## CsBa2Cr2F11 [I4/mmm]
HSE06 results
highest Cr on-site moment magnitude within atom-centered spheres: 2.41 Bohr magnetons

## Y3Co4Al12 [P63/mmc]
r²SCAN results
Fermi-level density of states: 0.28 per eV per atom

## Sr2Pt4Zn3Sb [P-4m2]
r²SCAN results
ρλ product along the least favorable axis: 37.7 ×10⁻¹⁶ Ω m²

## Ti2ZnGa3 [Cmmm]
r²SCAN results
ρλ product along the least favorable axis: 18.0 ×10⁻¹⁶ Ω m²

## C9H10O4 [P-1]
r²SCAN+rVV10 results
average C Bader charge: 0.40 e
average H Bader charge: 0.12 e
average O Bader charge: -1.20 e

## Ba2CuGe2Si [Fmmm]
r²SCAN results
imaginary dielectric function ε2 (interband only) at 3 eV: 13
imaginary dielectric function ε2 (interband only) at 5 eV: 7.2

## Sr5Al5Sb [P-6m2], 121Sb Mössbauer parameters
r²SCAN results
Sb IS vs. InSb: 0.83 mm/s
e²qQ for Sb: 1.23 mm/s
EFG tensor eigenvalue Vzz for Sb: -2.81 ×10²¹ V/m²
quadrupole asymmetry parameter for antimony: 0.00

## Ba2Pd6SnP [R-3m]
r²SCAN results
ρλ product along the least favorable axis: 38.7 ×10⁻¹⁶ Ω m²

## CaCu4Zn8 [I4/mmm]
r²SCAN results
ΔEf: -0.2 eV/atom

## CaGaGe3 [P21/m]
r²SCAN results
average Bader volume of Ca: 14.4 Å^3
average Bader volume of Ga: 19.5 Å^3
average Bader volume of Ge: 26.4 Å^3

## Pa2Se4Br [Ima2]
r²SCAN+rVV10 results
average Pa Bader charge: 2.12 e
average Se Bader charge: -0.92 e
average Br Bader charge: -0.58 e

## Tb4Ni13C4 [Cmmm]
r²SCAN results
average Bader volume of Tb: 15.4 Å^3
average Bader volume of Ni: 12.9 Å^3
average Bader volume of C: 9.3 Å^3